Calculated properties

crystal & symmetry & case & functional & IP [eV] \\
\hline
In$_2$GaNAs$_2$ & Imm2 & (100)-oriented surface, 5.8 Å thick film & PBE+D4 & 4.86 \\